formula  symmetry  case  functional  result  experiment
Al2Ga4InN8Y  Pm  -  PBEsol  lattice constant a 5.700 Å; lattice constant b 3.267 Å; lattice constant c 10.62 Å; density 5.447 g/cm³; mean distance to the nearest neighbour 1.944 Å; β of the conventional cell 90.24 °  -
BiSbTe3  R3m  (0001) in-plane biaxial strain of -0.75%  PBE+D3(BJ)  lattice constant a 4.298 Å; lattice constant c 30.31 Å; density 7.331 g/cm³; mean distance to the nearest neighbour 3.056 Å; shortest distance from Bi to its first shell of neighbours 3.057 Å; longest distance from Bi to its first shell of neighbours 3.228 Å  -
21R-silicon carbide  -  uniaxial [1-100] strain of +4.5%  PBEsol  lattice constant a 3.179 Å; lattice constant c 52.68 Å; density 3.115 g/cm³; mean distance to the nearest neighbour 1.893 Å; shortest distance from Si to its first shell of neighbours 1.891 Å; longest distance from Si to its first shell of neighbours 1.940 Å  unstrained SiC (21R, R3m): a = 3.079, c = 52.88 Å; unstrained SiC (4-layer polytype, P63mc): density 3.21 g/cm³ (ceramic, sintered, mixed 4H/6H, powder with 0.6 wt% O)
BCoNi  Ima2  -  PBEsol  lattice constant a 4.157 Å; lattice constant b 4.916 Å; lattice constant c 4.921 Å; density 8.482 g/cm³; mean distance to the nearest neighbour 2.092 Å  -
ordered Ge0.25Si0.75O2  C2  (100) in-plane biaxial strain of +1%  LDA  lattice constant a 6.944 Å; lattice constant b 7.007 Å; lattice constant c 6.891 Å; density 2.821 g/cm³; mean distance to the nearest neighbour 1.623 Å; shortest distance from Si to its first shell of neighbours 1.609 Å  -
ordered InAl0.75Ga0.25O3  R3  -  PBE  lattice constant a 5.228 Å; lattice constant c 27.32 Å; density 6.177 g/cm³; mean distance to the nearest neighbour 1.963 Å  -
In  I-43d  -  r²SCAN  lattice constant a 6.828 Å; density 7.186 g/cm³; mean distance to the nearest neighbour 3.194 Å; shortest distance from In to its first shell of neighbours 3.194 Å; longest distance from In to its first shell of neighbours 3.194 Å  In (face-centred tetragonal, I4/mmm): density 7.29 g/cm³ (293 K, X-ray diffraction)
Ti4C3N  R-3m  -2% biaxial strain in the (0001) plane  PBE  lattice constant a 2.990 Å; lattice constant c 30.17 Å; density 5.148 g/cm³; mean distance to the nearest neighbour 2.120 Å; shortest distance from C to its first shell of neighbours 2.105 Å; longest distance from C to its first shell of neighbours 2.160 Å  -